MoO6W (R3m) (-1.5% (0001) biaxial strain, out-of-plane dimension fixed) was studied in vdW-DF-C09, where its m_h* (harmonic average over directions) equals 1.567 m0.